DFT results

ωB97M-V//ωB97X-D3(BJ) predicts that the gas-phase dissociative ionization e⁻ + Cu(acac)(PMe3) → Cu(acac) + PMe3⁺ + 2 e⁻ (acac: acetylacetonato) (remark: not checked against measurements) has a thermochemical threshold at 0 K of 9.53 eV.
RPBE predicts that GB diffusion of C in the Σ5 (310)[001] symmetric tilt GB of fcc Ir (remark: the same calculation in r2SCAN missed its lab check) has an energy of the segregated solute minus that at its most stable site in bulk Ir of -1.70 eV.
HISS + one-dimensional multiphonon theory with HSE06 coupling gives Al on Zn's site next to a vacancy of Ga in InGaZnO4 (P2/m) (with its cations ordered, net spin 1 μB at charge -1 and 0 μB at charge -2) (remark: one charge is never the lowest (negative U); the same atoms are lower as another defect; from an extrapolated curve; such values missed their lab check badly, and real capture can be far faster) a direct NMP hole capture cross section, 300 K, charge state -2 of 1.9e-15 cm².
ωB97M-V/SMD//B3LYP-D4 predicts that the cleavage of the Si–Ge bond by aqueous OH⁻ in the Si(GeH3)(SiH3)(OH)-GeH3 cluster model of SiGe (microsolvated by 3 extra waters, 1 mol/L etchant, associative route) (remark: this method missed its lab check; ωB97M-V's barriers for Ge and SiGe are far above those from measured etch rates) has a ΔE‡_elec(gas) contribution to ΔG‡ (25 °C) of 23.7 kJ mol⁻¹, a continuum solvation contribution to the Gibbs energy of activation at 25 °C of 25.1 kJ mol⁻¹, a vibrational zero-point term in the activation Gibbs energy at T = 25 °C of 0.2 kJ mol⁻¹, a thermal enthalpy contribution to the Gibbs free energy of activation at 25 °C of -5.3 kJ mol⁻¹ and a contribution of the entropy of activation to ΔG‡ at 25 °C (−TΔS‡) of 14.2 kJ mol⁻¹.
ωB97X-D3(BJ) gives an intermediate of the gas-phase protolysis Ti(CH3)2Cp2 + HI → Ti(CH3)2CpI + CpH (singlet PES, new H–C bond alongside the initial Ti–C bond, without any other reacting bonds) an interatomic distance R(Ti-C) for the bond cleaved during the reaction of 2.45 Å, a Mayer bond order (MBO) of the Ti–C bond cleaved during the reaction of 1.26, an interatomic distance R(H-I) for the bond cleaved during the reaction of 2.30 Å, a Mayer bond order (MBO) of the H–I bond cleaved during the reaction of 0.35, a r(Ti–I) for the bond made in the reaction of 4.25 Å and a Mayer bond order (MBO) of the Ti–I bond created during the reaction of 0.10.
HSE06 hybrid DFT predicts that Lu on Hf's site next to Ta on Hf's site in monoclinic HfO2 (P21/c) (charge +1, spin 1/2, about C1 symmetry, nucleus: Lu with 7 O at 2.15 to 2.33 Å, part of the defect, 2.33 Å from the atom with the most spin) (remark: the isotropic part lacks core polarization) has an A_iso(¹⁷⁵Lu) of -22.7 MHz and an anisotropic ¹⁷⁵Lu hyperfine constant b (A∥ = a + 2b) of -0.83 MHz.
harmonic transition-state theory on RPBE//rev-vdW-DF2 gives the reaction Zr(CH3CH(CH2)CH3)F3* + H* → ZrF3* + CH3CH(CH3)CH3* on Al-terminated D023-ZrAl3(110) a lg(kf/s⁻¹) at 200 °C, site-normalised, unit coverages of 2.7, a lg(kf/s⁻¹) at 300 °C, site-normalised, unit coverages of 4.8, a lg(kf/s⁻¹) at 400 °C, site-normalised, unit coverages of 6.2 and a log10 of the reverse reaction rate per site in s⁻¹ at unit coverages and 300 °C of 1.8.
r2SCAN meta-GGA predicts that an O atom (bonded to 2 In and 2 Zn; 3.75 Å from the defect) at interstitial H (charge -1; as a hydroxyl; nearest metals Ga at 2.4 Å, In at 2.5 Å, Ga at 2.5 Å, Zn at 2.6 Å and Zn at 2.6 Å) in amorphous 5:1:6 indium-gallium-zinc oxide (remark: not checked against measurements; a learned potential made the glass; it may ionize in a larger cell; metals trap two of the electrons, and in HSE06 such forms are almost never as stable as charge +1; includes a lasting rearrangement of the glass; without the cell's charged background, about 0.2 eV higher per unit of positive charge; with the core hole its sign may differ) has an initial-state oxygen 1s core-electron binding energy minus its mean value in the film without defects of -0.31 eV and an initial-state O 1s core-level shift (CLS) from the same atom's binding energy in the pristine structure of -0.03 eV.
r2SCAN+rVV10 predicts that a C atom (in C14H18Ru; bonded to 3 C and Ru) of reacted Ru(EtCp)2 (rearranged) on bare Ru(0001) slab (adsorbed at a surface density of 0.99 × 10¹⁴ per cm²) (remark: other products may be lower) has a d_min(C–C) of 1.43 Å, a largest bond length d(C–C) of 1.50 Å, an internuclear distance of the carbon-ruthenium bond of 2.21 Å and a height h above the top non-H atom of the adsorbate-free slab of 4.4 Å.
rev-vdW-DF2 predicts that the band of the symmetric Mo-F stretch of F bonded to three Mo (one mode per cell) at the reacting site after the step WF6 → WF5* + F* on bare molybdenum (110) substrate (cell area 1.1 nm²) (remark: such values missed their lab check in r2SCAN+rVV10; the product may have lower forms) has a harmonic wavenumber of 396 1/cm.
ωB97X-D3(BJ) gives the gas-phase formation of SnH2(CH3)2 and BH2CH3 from SnH(CH3)3 and BH3 via ligand exchange a r(Sn–C) of the reacting bond in the first reactant of 2.13 Å, a Mayer bond order of the first reactant's reacting tin–carbon bond of 1.03, a Hirshfeld partial charge on the Sn atom of the first reactant of 0.47 e, a B–H bond length (reacting bond, second reactant) of 1.20 Å, a B-H Mayer BO (reacting bond, reactant 2) of 0.98 and a Hirshfeld atomic charge q(B) in the second reactant of 0.18 e.
HSE06 ΔSCF on r2SCAN+rVV10 geometries predicts that a surface Si atom (bonded to 3 Si, and to I of the adsorbate; 0.4 Å below the adsorbate-free surface's top heavy atom; one of 3 alike) beside intact adsorbed TiI4 on p(2×2) asymmetric-dimer reconstruction of clean Si(100) (adsorbed at a surface density of 0.85 × 10¹⁴ per cm²) (remark: its lab check passed, but had no case like this; at best metastable, as a reacted form is lower; less sure, as electrons probably drifted into a level that the hole pulls down) has a binding energy Eb of the silicon 2p3/2 level with respect to the vacuum level of the surface without adsorbates (calibrated to one measured line) of 105.07 eV and a Si 2p3/2 binding energy shift relative to the substrate peak of 0.78 eV.
HSE06-D3(BJ)//r2SCAN+rVV10 predicts that the reaction Sn(DME)* + 4 F* → Sn vacancy + SnF4(DME)(g) (DME = 1,2-dimethoxyethane) at a top Sn atom (originally bonded to 5 O and 1 F) on fluorinated rutile SnO2(110), with 9.3 F per nm² (1.29 nm² cell) (remark: not checked against measurements; a state may be metastable; sensitive to the slab's thickness) has a ΔE_des of the etch product of 3.27 eV.
optB88-vdW on rev-vdW-DF2 geometries gives an ordered monolayer of the silanetriol C6H8O3Si (O-H* + R-Si(OH)3 → O-Si(OH)2R* + H2O, R = phenyl) on 4H-SiC(0001), with one OH on each top Si atom (remark: not checked against measurements; on the hexagonally stacked one of this polytype's two terraces; the silanes aren't cross-linked; a small difference, which magnifies errors) an incremental reaction energy per added molecule (3.49 → 4.07 nm⁻², negative if exothermic) of 0.9 eV and an incremental reaction energy per added molecule (4.07 → 4.88 nm⁻², negative if exothermic) of 3.4 eV.
r2SCAN meta-GGA predicts that a Ga atom (bonded to 4 O; 3.69 Å from the defect) at an O vacancy (charge 0; the missing O was bonded to 3 Ga; nearest metals Ga at 1.5 Å, Ga at 1.6 Å, Ga at 2.3 Å, In at 3.5 Å and Ga at 3.7 Å) in amorphous In-Ga oxide (In:Ga = 1:5) (remark: such values missed their lab check; a learned potential made the glass) has a ⁷¹Ga quadrupolar coupling constant C_Q of -16.4 MHz and an EFG tensor asymmetry of 0.41.
HSE06-D3(BJ)//r2SCAN+rVV10 gives the etch step (*Ge)GeCl3 + HCl(g) → *GeH + GeCl4(g) (HCl breaking the last Ge-Ge back bond) on H-covered Ge(111) with one adatom bound to each topmost Ge (1.25 nm² surface cell) (remark: r2SCAN+rVV10 missed its lab check on barriers) an activation barrier relative to the adsorbed reactants of 2.39 eV, a barrier height relative to the separated reactants of 2.12 eV, a reverse activation barrier with respect to the adsorbed final state of 1.78 eV and an overall barrier height (greatest energy of any state above any preceding one, desorption steps included) of 2.39 eV.
r2SCAN on HSE06 geometries gives the (N_C + N_C) complex in cubic diamond (carbon) (charge +1, spin 1/2, about D3d symmetry, nucleus: N with 3 C at 1.48 Å, part of the defect and with the most spin, mean of 2 alike) a CQ(¹⁴N) of -3.32 MHz and an integrated spin magnetization in the atom's Voronoi volume of 0.421 electrons.
r2SCAN+rVV10 predicts that the reaction Zr-O-H* + TiCl4 → Zr-O-TiCl3* + HCl (next cycle's ligand exchange; following O-H* + ZrCl4 → O-ZrCl3* + HCl and then O-ZrCl3* + H2O → O-ZrCl2(OH)* + HCl and then O-ZrCl2(OH)* + H2O → O-ZrCl(OH)2* + HCl and then O-ZrCl(OH)2* + H2O → O-Zr(OH)3* + HCl; the grafted Zr is bonded to one O and one OH of the surface) on α-cristobalite SiO2(101) at a hydroxyl coverage of 4.9 nm⁻² (one OH per silanol Si) (1.63 nm² supercell) (remark: other bonds change too) has a saddle-point distance R(H···Cl) of the bond formed in the reaction of 1.39 Å, a saddle-point distance R(Ti···O) of the bond formed in the reaction of 1.89 Å, a saddle-point distance R(O···H) of the bond broken in the reaction of 1.50 Å, a saddle-point distance R(Ti···Cl) of the bond broken in the reaction of 2.64 Å and a lower bound on the magnitude of the unstable-mode frequency at the transition state of 370 1/cm.
LAK on r2SCAN geometries predicts that an O atom (bonded to 2 In and 1 Ga at 1.87 to 2.10 Å) (the lower in coupling of 2 such) in amorphous In-Ga-O with In:Ga = 2:1 (sample 6, generated by quenching, no defect introduced) (remark: such values missed their lab check; a learned potential made the glass) has a ¹⁷O quadrupole coupling constant (C_Q) of 4.22 MHz.
r2SCAN meta-GGA gives the (S_O + V_Ga) complex in monoclinic gallium sesquioxide (CN(Ga site) = 4 O at 1.84 Å on average, CN(O site) = 3 Ga at 1.91 Å on average, total moment 1 μ_B in the -2 charge state and 0 μ_B in the -3 charge state) (remark: one charge is never the lowest (negative U); this method missed its lab check) a (-2/-3) thermodynamic transition level above the valence band edge of 2.19 eV and a (-2/-3) thermodynamic transition level below the conduction band edge of 0.83 eV.
DD-PBE0 on HSE06 geometries predicts that Li on Mg's site next to Na on Mg's site in MgO (Fm-3m) (charge 0, spin 1, about C2v symmetry, nucleus: Mg with 6 O at 2.02 to 2.14 Å, 2.14 Å from the atom with the most spin, mean of 2 alike) (remark: HSE06, which gave the structure, may spread the hole too far; the isotropic part lacks core polarization) has a ²⁵Mg isotropic hyperfine coupling constant of 2.51 MHz and a ²⁵Mg axial hyperfine parameter b (A∥ = a + 2b) of -0.39 MHz.
r2SCAN meta-GGA predicts that CdTe (F-43m) with Br on 3.12% of the Te sites (4.5×10²⁰ cm⁻³) (periodic array of neutral dopants, at the undoped r2SCAN+rVV10 lattice, no spin-orbit coupling) (remark: the same calculation in HSE06 missed its lab check; the Fermi level is uncertain; the sampled k-points may miss some valleys) has a Fermi level position with respect to the valence band edge (EF − Ev) of 2.125 eV and an upward shift of the absorption onset energy of 1.023 eV.
PBEsol ΔSCF on r2SCAN geometries predicts that Be on B's site next to N on B's site in h-BN (P63/mmc) (at the measured lattice, charge -1, atom: Be with 3 N at 1.54 to 1.56 Å, part of the defect) (remark: such values missed their lab check, which had only other elements) has a Be 1s XPS chemical shift vs. Be on the B site (q = -1) of 0.22 eV.
HSE06 on r2SCAN geometries predicts that an O atom (bonded to 2 In, 1 Ga and 1 Zn; 2.62 Å from the defect) at an O vacancy (charge 0; the missing O was bonded to 1 In, 1 Ga and 1 Zn; nearest metals Zn at 1.5 Å, Ga at 1.7 Å, In at 2.5 Å, In at 3.1 Å and Ga at 3.4 Å) in amorphous 3:2:1 indium-gallium-zinc oxide (remark: such values missed their lab check; a learned potential made the glass) has a ¹⁷O quadrupole coupling constant (C_Q) of -2.55 MHz.
rev-vdW-DF2 predicts that Cl adsorbed as a single atom on IrAl(110) with Al/Ir termination and 6.8 Al(CH3) units per nm² preadsorbed (surface cell area 1.02 nm²) (remark: the layer rearranges into a higher form than its reference, and a lower one may exist; an adsorbed state may be short-lived) has a net charge of the adsorbed species by Bader analysis of -0.66 e, an adsorption-induced work function shift Δφ of 0.49 eV and a largest harmonic frequency of the adsorbed species of 201 1/cm.
r2SCAN ΔSCF gives an O atom (of a hydroxyl; neighbours Ga at 1.87 Å (which has 4 O), In at 2.17 Å (6 O); H at 0.983 Å; 0.98 Å from the defect) at interstitial H (charge +1; as a hydroxyl; nearest metals Ga at 2.3 Å, In at 2.6 Å, In at 2.8 Å, Ga at 3.1 Å and In at 3.2 Å) in amorphous 2:1:1 indium-gallium-zinc oxide (remark: a learned potential made the glass; includes a lasting rearrangement of the glass; without the cell's charged background, about 0.2 eV higher per unit of positive charge) a ΔBE(O 1s) relative to the O mean in the defect-free film of 1.61 eV.
optB88-vdW//rev-vdW-DF2 gives acac adsorbed on Al-terminated Ni2Al3(10-11) (acac: acetylacetonate) (remark: the same calculation in rev-vdW-DF2 missed its lab check) an E_form (ref. CH4(g), H2O(g), H2(g)) of 1.80 eV.
harmonic transition-state theory on rev-vdW-DF2 predicts that the reaction Ru(tmm)(CO)3* → Ru(CO)3* + tmm* on Al-terminated RuAl(100) precovered with 16.1 H per nm² (1.61 nm² cell, tmm: trimethylenemethane) (remark: this method missed its lab check on clean surfaces' barriers; DFT didn't follow the whole path; may be too fast, as any rise to the separated fragments isn't counted) has a lg(k_fwd/s⁻¹) at 200 °C of 13.0, a lg(k_fwd/s⁻¹) at 300 °C of 13.0, a lg(k_fwd/s⁻¹) at 400 °C of 13.0 and a log10 of the reactive sticking probability at 300 °C, assuming no blocking by the layer of 0.0.
r2SCAN+rVV10 predicts that titanium-doped Hf0.25Zr0.75O2, monoclinic P21/c polymorph, 6.25% cation-site doping (relaxed lattice parameters and positions (zero stress), one Zr23Hf7Ti2O64 SQS, no configurational averaging) has a monoclinic angle β of 99.2 deg and a unit-cell volume per cation site of 34.52 Å^3.
optB88-vdW on rev-vdW-DF2 geometries predicts that an ordered monolayer of the sulfonic acid C6H6O3S (R-SO3H → RSO3* + ½ H2, R = phenyl) on adsorbate-free Rh(111) surface (areal density 4.02 nm⁻², 2-molecule supercell) (remark: this kind of calculation missed its lab check; such changes were mostly too negative; noisy by about 0.05 eV) has a work-function modification Δϕ due to the coating of -2.61 eV.
LAK on r2SCAN geometries predicts that Ta-substituted anatase TiO2 (I41/amd) ([Ta] = 4.6×10²⁰ cm⁻³, 1.56% of Ti sites) (neutral dopants in a periodic supercell, undoped r2SCAN lattice parameters, without SOC) (remark: the same calculation in HSE06 missed its lab check) has a c-axis electron conductivity mass of the pristine host under equivalent rigid-band n-type doping of 5.13 mₑ and an optical mass tensor component normal to c for undoped host bands rigidly filled to the same electron density of 0.563 mₑ.
LAK with a full core hole on r2SCAN geometries predicts that an O atom (neighbours Zn at 1.89 Å (which has 4 O), Zn at 1.97 Å (4 O), In at 2.35 Å (6 O), In at 2.40 Å (6 O)) in amorphous 3:1:2 indium-gallium-zinc oxide (sample 7, generated by quenching, no defect introduced, smeared by 1 eV, energy axis anchored to the peak position measured for ZnO) (remark: not checked against measurements; a learned potential made the glass) has an O K-edge absorption intensity at the top of peak 1 of 2 (as a cross section) of 0.82 Mb and an O K-edge XAS peak cross-section (peak 2 of 2) of 0.87 Mb.